When an O atom (bonded to 1 Al at 1.81 Å and 2 Ga at 1.88 to 1.94 Å; 4.5 Å from the defect's centre; 0.1 Å into the amorphous Al2O3 from the interface) at an O vacancy (charge +2; 0.2 Å into the amorphous InGaZnO4 from the interface) in a stack of non-crystalline Al₂O₃ layer over a non-crystalline InGaZnO₄ underlayer is calculated with PBEsol ΔSCF on HSE06 geometries (remark: atoms' shifts narrowly missed their lab check; one small model of the interface; includes a wider rearrangement of the stack), the core-hole relaxation contribution to the O 1s chemical shift vs. the defect-free a-Al₂O₃ interior average is -0.60 eV.
We ran r²SCAN ΔSCF on r²SCAN+rVV10 geometries on a surface O atom (bonded to H and Zn; accepting an H bond from O; 0.6 Å above the adsorbate-free surface's top heavy atom; one of 2 alike) beside intact adsorbed H2O2 on hydroxylated (0001) surface of wurtzite ZnO with 5.6 bridging OH groups per nm² (surface concentration Γ = 0.92 nm⁻²) (remark: the slab has an unscreened polarization field; at best metastable, as a reacted form is lower; a bond of the surface opens) and found that its relaxation contribution to the O 1s chemical shift with respect to the substrate peak is 1.43 eV.